DFT results

barium tungsten oxide (BaWO3) (Pm-3m)
functional: r²SCAN
unit cell dimension a: 4.050 Å
ρ: 9.228 g/cm^3
average nearest-neighbor distance: 2.193 Å

titanium niobium tantalum silicide (TiNb2TaSi4) (Pmm2)
functional: GGA-PBEsol
unit cell dimension a: 3.351 Å
b-axis lattice constant: 7.795 Å
cell length c: 4.688 Å
ρ: 7.145 g/cm^3
average nearest-neighbor distance: 2.600 Å
smallest first-neighbour distance of silicon: 2.575 Å

Zr3STe5 (P3m1), biaxially strained by -1% in the (0001) plane
functional: PBE+D3(BJ)
unit cell dimension a: 3.796 Å
cell length c: 19.45 Å
ρ: 6.455 g/cm^3
average nearest-neighbor distance: 2.809 Å
smallest first-neighbour distance of sulfur: 2.554 Å
d_max from S to its first coordination shell: 2.554 Å

copper oxide (CuO) (P4_2/mmc)
functional: DFT-LDA
unit cell dimension a: 2.860 Å
cell length c: 5.057 Å
ρ: 6.387 g/cm^3
average nearest-neighbor distance: 1.909 Å
smallest first-neighbour distance of copper: 1.909 Å
d_max from Cu to its first coordination shell: 1.909 Å
lab value: CuO (tenorite, C2/c): density = 6.509 g/cm³ (X-ray)

PdAu (R-3m)
functional: r²SCAN
unit cell dimension a: 2.852 Å
cell length c: 13.83 Å
ρ: 15.52 g/cm^3
average nearest-neighbor distance: 2.832 Å

AlRbSiO4 (P6_3)
functional: GGA-PBE
unit cell dimension a: 5.338 Å
cell length c: 8.896 Å
ρ: 3.094 g/cm^3
average nearest-neighbor distance: 1.861 Å
smallest first-neighbour distance of oxygen: 1.637 Å
d_max from O to its first coordination shell: 1.760 Å
lab value: AlRbSiO4 (Pna21): density = 3.14 g/cm³

barium iron manganese oxide (BaFeMn2O6) (C2/m)
functional: PBE+U
unit cell dimension a: 21.34 Å
b-axis lattice constant: 3.986 Å
cell length c: 5.800 Å
∠(a, c) of the conventional cell: 99.00 °

Si2GeSn (P-4m2), +1.2% biaxial strain in the (001) plane
functional: DFT-LDA
unit cell dimension a: 4.096 Å
cell length c: 5.691 Å
ρ: 4.305 g/cm^3
average nearest-neighbor distance: 2.465 Å
smallest first-neighbour distance of tin: 2.555 Å
d_max from Sn to its first coordination shell: 2.555 Å